Ba2Y2Zn3Ag5 (No. 1)
functional: r2SCAN meta-GGA
crystallographic density Dx: 6.671 g/cc
average nearest-neighbor distance ⟨dNN⟩: 2.839 Å
a-axis lattice constant: 6.170 Å
b-axis lattice constant: 6.252 Å
lattice parameter c: 8.747 Å
Zn–neighbour distance averaged over the 3 closest atoms: 2.694 Å